Calculated properties

compound	space group	system	method	remark	result	measured
barium zinc oxysulfide (BaZnOS)	Pca21, #29	neutral point defect Vac_Ba, supercell of 32 atoms	DD-r2SCANH	-	computed largest eigenvalue gap in the neighborhood of the Fermi level 1.700 eV; total spin magnetic moment of the cell 2 μB; largest local magnetic moment (spin contribution) 0.447 μB	undoped BaZnOS (orthorhombic): band gap = 3.9 eV
SnGa2MgN4	I-42m, #121	-	HSE06	-	computed largest eigenvalue gap in the neighborhood of the Fermi level 2.432 eV; computed electronic gap between occupied and empty levels 2.432 eV	-
In3NP2	Imm2	(100) surface, 7.9 Å film	r2SCAN	-	ionisation energy 5.4 eV	-
Hf2Ge	I4/mcm	Ga substituting for Ge, 1 in 8	r2SCAN	-	a-axis lattice constant 6.617 Å; cell length c 5.273 Å; average distance from the impurity site to the 10 nearest atoms 2.787 Å; relative variation of the volume per atom 0.265 %	-
A15 V3Ge	-	-	HSE06	-	mean density of states in a window of roughly ±0.4 eV centred on EF 0.895 states/eV per atom	-
Cs2AsF5	I4mm, #107	-	r2SCAN	-	me* 1.58 mₑ	-
Co3Mn	I4/mmm, #139	(100) surface plane, 8.6-Å-thick slab	HSE06	-	net magnetization 2.4 μB per atom	-
CdI2-type hafnium disulphide	-	point defect Li_Hf, 1 out of 9	rVV10	doubtful: the moment doesn't fit the electron count, so bands are partly filled on this k-mesh	total spin magnetic moment of the cell 1.472 μB; largest local magnetic moment (spin contribution) 0.149 μB	-